Computed values

monoclinic NaOH (#11), +1% (001) biaxial strain by DFT (PBEsol) -> mean electron effective mass 0.46 m_e
Janus SnSSe (P3m1), -1.6% biaxial strain in the (0001) plane by PET-OMat-S+D3(BJ) (machine-learned potential) -> volume 23.7 Å³/atom
In2PI (#166), external pressure of 4.5 GPa by LAK -> density of states within about 0.2 eV of the Fermi level 0.417 states/eV per atom, mean Fermi velocity 7.136 10⁵ m/s
NiPtCoMn (#47), +3% (001) biaxial strain by vdW-DF2 -> volume 14.3 Å³/atom